With Boltzmann equation in r²SCAN+U, with La's mass set to 40, we obtain for rhombohedral La₂MgNiO₆ (space group R3̄) (temperature: 300, mass of: La, mass: 40.0) a coherence fraction κ_C/κ_L at 300 K (r2SCAN+U, BTE, one element's mass changed) of 13.28 %, a relative contribution of four-phonon processes to the scattering of heat-carrying modes at 300 K, from the r²SCAN+U Boltzmann transport equation with the atomic mass of one element modified of 20.6 %, a phonon mean free path at 50% cumulative lattice thermal conductivity at 300 K (BTE, r2SCAN+U, one element's mass changed) of 3.8 nm, a lattice thermal conductivity along the a axis at 300 K from the Boltzmann transport equation using r²SCAN+U, with the mass of one element altered of 3.77 W/(m·K), a b-axis κ_L at 300 K (r2SCAN+U, phonon BTE, one element's mass altered) of 3.77 W/(m·K) and a κ_L along c at 300 K (r2SCAN+U BTE, modified mass for one element) of 4.55 W/(m·K).
With Boltzmann equation in r²SCAN+U, with Ga's mass set to 52, we obtain for delafossite CuGaO2 (space group R-3m) (temperature: 300, grain: 20, mass of: Ga, mass: 52.0) a coherence fraction κ_C/κ_L at 300 K (r2SCAN+U, BTE, one element's mass changed) of 0.56 %, a relative contribution of four-phonon processes to the scattering of heat-carrying modes at 300 K, from the r²SCAN+U Boltzmann transport equation with the atomic mass of one element modified of 14.9 %, a phonon mean free path at 50% cumulative lattice thermal conductivity at 300 K (BTE, r2SCAN+U, one element's mass changed) of 84.5 nm, a lattice thermal conductivity along the a axis at 300 K from the Boltzmann transport equation using r²SCAN+U, with the mass of one element altered of 24.64 W/(m·K), a b-axis κ_L at 300 K (r2SCAN+U, phonon BTE, one element's mass altered) of 24.64 W/(m·K) and a κ_L along c at 300 K (r2SCAN+U BTE, modified mass for one element) of 45.73 W/(m·K).
Calculations on Ca2Pd3O8 (space group C2/m) (temperature: 300, mass of: Ca, mass: 112.4) with Boltzmann equation in r²SCAN+U, with Ca's mass set to 112.4 yield a coherence fraction κ_C/κ_L at 300 K (r2SCAN+U, BTE, one element's mass changed) of 1.26 %, a relative contribution of four-phonon processes to the scattering of heat-carrying modes at 300 K, from the r²SCAN+U Boltzmann transport equation with the atomic mass of one element modified of 3.7 %, a phonon mean free path at 50% cumulative lattice thermal conductivity at 300 K (BTE, r2SCAN+U, one element's mass changed) of 70.3 nm, a lattice thermal conductivity along the a axis at 300 K from the Boltzmann transport equation using r²SCAN+U, with the mass of one element altered of 10.84 W/(m·K), a b-axis κ_L at 300 K (r2SCAN+U, phonon BTE, one element's mass altered) of 15.17 W/(m·K) and a κ_L along c at 300 K (r2SCAN+U BTE, modified mass for one element) of 15.36 W/(m·K).